BH3 adsorbed on the bare (111) facet of Ir, molecular adsorption, coverage 0.98 nm⁻² / rev-vdW-DF2 (remark: at best metastable, as a reacted form is lower in r2SCAN+rVV10) / shortest adsorbate–surface B–Ir distance: 2.14 Å